Formula	Space group	Functional	Formation energy [eV/atom]
monoclinic Ga₂AlNAs₂	Cm	PBEsol	-0.4